Task: estimate the PBEsol result for one Bi adatom at the triangular-microfaceted B step of the Ti(0001) surface.
Answer: E(step foot) − E(terrace) -0.455 eV

Q: What does HSE06//r2SCAN+rVV10 give for the reaction O(surface) + F2(g) → 2 F(surface) + 1/2 O2(g) on initially bare (110) surface of rutile GeO2 after exchanging 5.6 oxygen atoms per square nanometer for 2 fluorine atoms apiece (lateral cell area of 1.07 nm²) (remark: not checked against measurements; sensitive to the slab's thickness)?
A: The coverage-averaged reaction energy, 0 → this coverage is -4.16 eV.

Q: What does r2SCAN with semicore states give for an O atom (bonded to 1 Ga and 2 Zn at 1.80 to 1.93 Å) in amorphous Ga-Zn-O with Ga:Zn = 1:1 (pristine, quenched model 5) (remark: such values missed their lab check; a learned potential made the glass)?
A: The NQCC C_Q for ¹⁷O is 5.47 MHz.

Task: estimate the r2SCAN result for a Zn atom (bonded to 5 O; 3.37 Å from the defect) at interstitial H (charge -1; as H on metal; nearest metals Ga at 1.6 Å, Zn at 2.2 Å, Zn at 2.6 Å, Ga at 3.1 Å and Ga at 3.2 Å) in amorphous InGaZnO_x (In/Ga/Zn molar ratio 1/2/1) (remark: not checked against measurements; a learned potential made the glass; usually not the lowest form at this charge; includes a lasting rearrangement of the glass; without the cell's charged background, about 0.2 eV higher per unit of positive charge; with the core hole its sign may differ).
Answer: Zn 1s binding energy shift in the initial-state approximation, relative to the Zn mean in the pristine film -0.57 eV and initial-state Zn 1s core-level binding energy shift relative to the same atom in the defect-free structure -0.46 eV

Q: What does PBEsol at r2SCAN's lattice give for B on Al's site next to O on N's site in wurtzite AlN (P63mc) (charge 0, Cs symmetry)?
A: The mean separation of the defect's boron atom from 3 neighbouring nitrogen atoms is 1.583 angstrom and the mean separation of the defect's oxygen atom from 3 neighbouring aluminum atoms is 1.829 angstrom.

Task: estimate the HISS result for the point defect C_O in monoclinic O2Zr (P21/c, monoclinic) (O site in a shell of 3 Zr, mean radius 2.09 Å, charge states +5 and +4 with net moments of 1 μB and 0 μB respectively, the +5 state being metastable) (remark: it has rearranged away from the named sites; one charge is never the lowest (negative U); this method missed its lab check).
Answer: (4+/5+) level relative to the valence band maximum 1.97 eV and (4+/5+) level's depth below the conduction band minimum 4.16 eV

Task: estimate the HSE06 on r2SCAN geometries result for Ge_Ga at the perfect screw dislocation in AsGa (F-43m, cubic) (Burgers vector 1/2⟨110⟩, line along ⟨110⟩, core structure: glide set, reconstructed with a double period, one defect per 16.0 Å of line) (remark: the same calculation in r2SCAN missed its lab check in Si).
Answer: dislocation binding energy of the defect with charge +1, positive if attractive 0.39 eV

Q: What does HSE06 on r2SCAN geometries give for a Ga atom (bonded to 4 O; 3.82 Å from the defect) at interstitial H (charge +1; as a hydroxyl; nearest metals Ga at 2.4 Å, Zn at 2.5 Å, Ga at 3.0 Å, Ga at 3.1 Å and Ga at 3.2 Å) in amorphous Ga-Zn-O with Ga:Zn = 5:1 (remark: such values missed their lab check; a learned potential made the glass; the sign means little, as η is near 1)?
A: The C_Q (e²qQ/h) of ⁷¹Ga is 17.4 MHz.

Task: estimate the r2SCAN+rVV10 result for the reaction Al-O + NH3 → Al-NH2 + H-O of one molecule with one Al-O bond in a-LaAlO3 (one typical site, d(Al–O) = 1.81 Å, ∠Al–O–X = 94°, 97° and 158° to this bond, attacked Al coordination 4 O, leaving O coordination 2 Al + 2 La) (remark: a learned potential made the glass; other bonds change too; the attacked bond doesn't fully break; the search may have missed a lower form).
Answer: ZPE correction to ΔE_rxn (relative to the separated gas molecule and glass) 0.12 eV

Task: estimate the RPBE//rev-vdW-DF2 result for POF3 adsorbed on Pt(111) (remark: the same calculation in rev-vdW-DF2 missed its lab check).
Answer: E_ads (negative if bound) 0.20 eV and formation energy w.r.t. H2O(g) + PH3(g) + HF(g) + H2(g) -1.03 eV

Q: What does HSE06 give for C_O–Mg_Hf in ordered Hf0.5Zr0.5O2 (Pc, monoclinic) (polar orthorhombic phase, Hf and Zr in alternate (001) planes, charge +1, spin 1/2, on the O site with 2 Hf and 1 Zr at a mean 2.11 Å, about C1 symmetry, nucleus: Hf with 6 O at 2.10 to 2.27 Å and 1 C at 2.26 Å, 2.26 Å from the atom with the most spin) (remark: this charge is never the stable one; the isotropic part lacks core polarization)?
A: The ¹⁷⁷Hf Fermi contact hyperfine interaction is -11.5 MHz and the axial part (A∥ − A_iso)/2 of the ¹⁷⁷Hf hyperfine tensor is 4.14 MHz.

Q: What does transition-state theory with Eckart tunneling on PW6B95-D3(BJ)//ωB97X-D3(BJ) give for gas-phase ligand exchange between AlH(CH3)2 and GeH4 to form AlH2(CH3) and GeH3CH3 (remark: not checked against measurements)?
A: The decadic logarithm of the reaction rate constant in cm³ per molecule per second at 100 °C in the high-pressure limit is -29.0, the decadic logarithm of the reaction rate constant in cm³ per molecule per second at 200 °C in the high-pressure limit is -25.8, the decadic logarithm of the reaction rate constant in cm³ per molecule per second at 300 °C in the high-pressure limit is -23.6 and the decadic logarithm of the reaction rate constant in cm³ per molecule per second at 400 °C in the high-pressure limit is -22.1.